Simulation summary

We ran DFT (PBEsol) on LaAlO3 [P3m1] (remark: doubtful: the cell is unstable against strain in DFT) and found that its c11 is 149.5 GPa, its c12 is 160.5 GPa, its c13 is 67.94 GPa, its c33 is 89.90 GPa and its c44 is 30.13 GPa.
We ran DFT (PBE) on BeCd2O3 [Imm2] (on the lattice of BeZn2O3) and found that its nearest-neighbor distance averaged over all atoms is 1.723 Å and its average distance from the Cd site to its 4 nearest neighbors is 2.076 Å.